{"formula": "monoclinic Co2Cu4Al5In3", "sg": "C2", "xc": "PET-OMat-S (machine-learned potential)", "G_VRH [GPa]": 49.96, "Young's modulus (Voigt–Reuss–Hill average) [GPa]": 129.3, "isotropic Poisson ratio (VRH)": 0.294, "longitudinal wave speed cL in a polycrystal [km s⁻¹]": 5.136, "isotropic aggregate VS [km s⁻¹]": 2.776, "θD from the mean sound velocity [K]": 369.4}
{"formula": "tetragonal Pt4Cd3Al", "sg": "I4/mmm", "xc": "HSEsol", "computed band-gap energy [eV]": 0.00}
{"formula": "tetragonal Br", "sg": "I4/mmm", "xc": "HSE06 hybrid DFT", "computed band-gap energy [eV]": 0.00}
{"formula": "orthorhombic CBr2S4", "sg": "Pna21", "xc": "rVV10", "electron band mass [m₀]": 0.52}